First-principles data

CoLaGeN(100) surface (P4/nmm), 7.6 Å film
functional: MACE-MPA-0 (machine-learned potential)
surface energy per unit area: 1.32 J m-2

Ta5Mo4Ni (P4/mmm), (110) surface, 4.5 Å film
functional: SevenNet-0 (machine-learned potential)
surface energy per unit area: 2.23 J m-2

Ag₄Au₅Ge(110) surface (P4/mmm), 8.2 Å film
functional: SevenNet-l3i5 (machine-learned potential)
surface energy per unit area: 0.75 J m-2

Al₃PtY₃Si₂(10-10) surface (P-62m), 5.9 Å film
functional: PET-OMAD-S (machine-learned potential)
surface energy per unit area: 1.34 J m-2

Pd₈Pt(001) surface (I4/mmm), 7.8 Å film
functional: optB88-vdW
remark: doubtful: it includes the strain energy of another functional's geometry
surface energy per unit area: 1.85 J m-2

Y₂Ge₅(100) surface (Pmmn), 7.8 Å film
functional: r2SCAN+rVV10
remark: doubtful: it includes the strain energy of another functional's geometry
surface energy per unit area: 1.13 J m-2

protactinium dioxide(311) surface (Fm-3m), 8.1 Å film
functional: r2SCAN+D4
surface energy per unit area: 2.09 J m-2

AuCo₂Sc₄(0001) surface (R-3m), 14.2 Å film
functional: DFT-r2SCAN
surface energy per unit area: 1.25 J m-2

Y3PdCu2 (P4/mmm), (101) surface, 9.8 Å film
functional: DFT-HSE06
remark: doubtful: it includes the strain energy of another functional's geometry
surface energy per unit area: 1.32 J m-2

Pb₂HgBr₄(001) surface (C2/m), 14.4 Å film
functional: r2SCAN+rVV10
surface energy per unit area: 0.22 J m-2

rocksalt potassium bromide(001) surface, 16.4 Å film
functional: SCAN
surface energy per unit area: 0.14 J m-2

Ta4Al2CN (P-3m1), (11-20) surface, 7.5 Å film
functional: DFT-PBEsol
surface energy per unit area: 2.79 J m-2